Calculated properties

Compound	Symmetry	Functional	Volume [Å³/atom]
Mg3ZnIn2	P4/mmm	PBEsol	21